Computed values

Formula	Symmetry	Case	Theory	Remark	Density of states within about 0.2 eV of the Fermi energy [states/eV per atom]
Ta2Ru	#123	-	TASK	-	0.714
(10-11)-oriented Pt2Sn3 surface	#167	film thickness 11.1 Å	LDA	doubtful	0.541
(110)-oriented Sc2NbZn surface	#123	film thickness 8.7 Å	N12	-	1.222
(001)-oriented Y2RhAl4Ge2 surface	#139	film thickness 9.8 Å	mTASK	-	0.520
(11-20)-oriented CoAuIn3 surface	#156	film thickness 4.5 Å	BEEF-vdW	-	0.771
(110)-oriented V2Pt surface	#139	film thickness 9.3 Å	r2SCAN	-	1.226
(001)-oriented Au6Sn2Bi surface	#15	film thickness 3.5 Å	vdW-DF2	-	0.486
(010)-oriented Ti2VSi3 surface	#38	film thickness 3.7 Å	PBEsol	-	1.132